formula	symmetry	theory	result
trigonal InSmPbBr6	P-31c	r2SCAN+rVV10	volume 37.2 Å³/atom
rhombohedral Tl2GeTe3O12	R-3m	DFT-r2SCAN	electron effective mass 0.42 m_e
tetragonal GaPtLaN	P4/nmm	DFT-r2SCAN	volume 17.6 Å³/atom
orthorhombic AmAgRaTe3	Cmcm	r2SCAN+rVV10	band centre from the Fermi level (filled shells, Te 5s) -10.53 eV; electrons per atom (filled shells, Te 5p) 4.7; band centre from the Fermi level (filled shells, Te 5p) -2.05 eV